{"compound": "otherwise H-covered Ge(001) with a (2×1) reconstruction", "system": "reaction AsCl3(g) → AsCl2* + Cl* (dissociative adsorption) at the two atoms of one dimer (bare Ge and bare Ge), 2.56 nm² surface cell", "method": "r2SCAN+rVV10", "d_As-Ge (new bond, final state) [angstrom]": 2.50, "d_Cl-Ge (new bond, final state) [angstrom]": 2.20}